Calculated properties

formula & symmetry & case & theory & remark & electron effective mass m* [m₀] \\
\hline
NaZnAsO4 & I-4 & - & HSEsol & - & 0.43 \\
Cu4MnS7Si2 & C2 & - & GGA-PBEsol & - & 2.42 \\
BaCaSr2Te4 & P2/m & - & MS-PBEl & doubtful & 0.38 \\
F6Na8S & R-3 & with the lattice vectors of Ag8SF6 & r²SCAN & - & 0.50 \\
Al2As3B4PSb2 & Cm & - & r²SCAN & doubtful & 0.17 \\
C8H8OS2 & P-1 & biaxial ε_∥ = +1.5%, (001) plane & r²SCAN+D3(BJ)-ATM & - & 5.23 \\
monoclinic hafnium oxide & P21/c & biaxial ε_∥ = -2.25%, (001) plane & mBJ & - & 1.39 \\
scandium niobate & Cmmm & uniaxially strained by +1.6% along [100] & HLE16 & - & 0.92 \\
Ag2ZnGeS4 & I-42m & - & GGA-PBEsol & - & 0.11 \\
V2MoO8 & P1 & P1 order & r²SCAN & - & 1.00 \\
CH7Ga3O & P-1 & - & HSE06+D3(BJ) & - & 1.04 \\
CaO5SrTe & P1 & - & r²SCAN & - & 0.58 \\
BaSrTe2O8 & P-3m1 & - & LMBJ & - & 0.71 \\
Gd2CN2O2 & P-3m1 & - & GGA-PBEsol & doubtful & 7.35 \\
GeLiLuNi & F-43m & - & HISS & - & 0.39 \\
Zr4Pt4SnGeSi2 & Pm & +1.2% uniaxial strain along [001] & HSE & doubtful & 0.91 \\